formula & space group & case & method & remark & result \\
\hline
CaMg$_2$AsSb & P3m1, trigonal & (11$\bar{2}$0) facet, 11.2 Å film & HSE06 & - & EA 3.14 eV \\
SrZn3Ga & I4mm & Ge substituting for Ga, 1 in 5 & PBEsol & - & ΔE$_{sub}$ -0.31 eV \\
Ag$_4$ZnIn$_2$ & C2/m, monoclinic & (100) facet, 11.9 Å film & r2SCAN+SOC & doubtful & density of states within about 0.2 eV of the Fermi energy 0.409 states/eV per atom \\
Pd$_2$Ni$_6$N & Fm$\bar{3}$m, cubic & (111) facet, 12.7 Å film & PBEsol & - & density of states within about 0.2 eV of the Fermi energy 1.373 states/eV per atom \\
In$_3$GaP$_4$ & I$\bar{4}$2m, tetragonal & - & HSE06 & - & V/N 24.3 Å^3/atom \\
VRu$_3$ & Pm$\bar{3}$m, cubic & (111) facet, 8.7 Å film & rMS-RPBEl & - & calculated E$_g$ 0.00 eV \\
Y$_4$CoNi$_3$Sn$_2$ & Cm, monoclinic & - & HSE06 & - & density of states within about 0.4 eV of the Fermi energy 0.501 states/eV per atom \\
HfTa$_4$Si$_3$ & I4/mcm, tetragonal & - & PBEsol & - & elastic modulus C$_{33}$ 321.1 GPa; elastic modulus C$_{44}$ 74.32 GPa; VRH Poisson's ratio 0.285; polycrystalline longitudinal sound velocity 5.154 km/s; transverse elastic wave velocity in the polycrystal 2.828 km/s; Debye temperature Θ$_D$ from the average sound velocity 373.2 K \\
Hf$_4$Cr$_3$C$_2$N$_5$ & R3m, rhombohedral & - & LDA & - & density of states within about 0.4 eV of the Fermi energy 0.428 states/eV per atom; spin polarization near the Fermi level 27.18 %; largest local spin magnetic moment μ$_{spin}$ 2.009 Bohr magnetons \\
HgZn$_3$S$_3$Se & R3m, rhombohedral & (11$\bar{2}$0) facet, 9.8 Å film & HSE06 & - & E$_{surf}$ 0.31 J m⁻² \\
Ag$_8$Sn & I4/mmm, tetragonal & (001) facet, 8.1 Å film & HISS & - & calculated E$_g$ 0.00 eV \\
Cd$_4$S$_3$Se & C2/m, monoclinic & point defect Br$_{S}$ (site 2 of 2), 1 in 12 & HSE06 & doubtful: it includes the strain energy of another functional's geometry & ΔE$_{sub}$ -0.18 eV \\